Formula	Symmetry	System	Method	Remark	A_iso(¹⁰³Rh) [MHz]	Anisotropic ¹⁰³Rh hyperfine constant b (A∥ = a + 2b) [MHz]
HfZrO₄	Pc	Rh on the Hf site (RhHf), polar orthorhombic phase, Hf and Zr in alternate (001) planes, charge -2, spin 1/2, about C1 symmetry, nucleus: Rh with 5 O at 2.08 to 2.26 Å, part of the defect and with the most spin	PBEsol on HSE06 geometries	transition-metal guests' couplings missed their lab check; the orbital term is left out, and may be large	-17.2	-22.6